First-principles data

Q: What does PET-OMat-S (machine-learned potential) give for monoclinic In8Al4P6SbAs5 [Cm]?
A: The formation energy is -0.29 eV/atom.